Calculated properties

r2SCAN predicts that Ba3Au4In4 (Immm) has a ρλ product along the least favorable axis of 28.3 ×10⁻¹⁶ Ω m². r2SCAN predicts that Ti4SnSb (I4mm, #107) has a ρλ product along the least favorable axis of 33.0 ×10⁻¹⁶ Ω m². r2SCAN predicts that Mo2RhIr5 (Amm2, #38) has a ρλ product along the least favorable axis of 10.5 ×10⁻¹⁶ Ω m². r2SCAN gives LaRuGa6 (P4/mmm) a ρλ product along the least favorable axis of 17.3 ×10⁻¹⁶ Ω m². r2SCAN predicts that Cu4AuZn5 (P4/mmm, #123) has a ρλ product along the least favorable axis of 10.7 ×10⁻¹⁶ Ω m². r2SCAN predicts that Ti4Au2Ga5 (P2/m, #10) has a ρλ product along the least favorable axis of 60.9 ×10⁻¹⁶ Ω m². r2SCAN predicts that YTi3 (P63/mmc) has a ρλ product along the least favorable axis of 25.8 ×10⁻¹⁶ Ω m². r2SCAN predicts that YScIr2Ga4 (Amm2, #38) has a ρλ product along the least favorable axis of 14.5 ×10⁻¹⁶ Ω m². r2SCAN predicts that Ti5V7 (P-3m1, #164) has a ρλ product along the least favorable axis of 35.6 ×10⁻¹⁶ Ω m². r2SCAN gives Cu5Ge (Cmmm, #65) a ρλ product along the least favorable axis of 9.05 ×10⁻¹⁶ Ω m². r2SCAN gives LaMoON2 (P21/c, #14) a ρλ product along the least favorable axis of 41.6 ×10⁻¹⁶ Ω m². r2SCAN predicts that Ag3Sn (I4/mmm, #139) has a ρλ product along the least favorable axis of 12.8 ×10⁻¹⁶ Ω m². r2SCAN predicts that EuGa (C2/m, #12) has a ρλ product along the least favorable axis of 50.9 ×10⁻¹⁶ Ω m². r2SCAN gives HfAgZn (P-6m2, #187) a ρλ product along the least favorable axis of 20.6 ×10⁻¹⁶ Ω m². r2SCAN predicts that Ti3ZnO (Cmcm, #63) has a ρλ product along the least favorable axis of 34.8 ×10⁻¹⁶ Ω m². r2SCAN gives SrCa2Pd (Cmcm, #63) a ρλ product along the least favorable axis of 42.9 ×10⁻¹⁶ Ω m².